ordered Mg$_{0.5}$Zn$_{0.5}$Ge$_2$O$_5$ (Amm2) by GGA-PBE → mean interatomic distance between zinc and its 6 nearest neighbouring atoms 2.122 Å
magnesium zinc oxide Mg$_4$Zn$_3$O$_7$ (C2/m) by r²SCAN → mean interatomic distance between zinc and its 6 nearest neighbouring atoms 2.130 Å
Ca-Zn-Cu compound CaZn$_4$Cu (Cmmm) by GGA-PBEsol → mean interatomic distance between zinc and its 6 nearest neighbouring atoms 2.579 Å
ordered Mg$_{0.8}$Zn$_{0.1}$Cd$_{0.1}$O (C2/m) by GGA-PBEsol → mean interatomic distance between zinc and its 6 nearest neighbouring atoms 2.148 Å, mean interatomic distance between cadmium and its 6 nearest neighbouring atoms 2.259 Å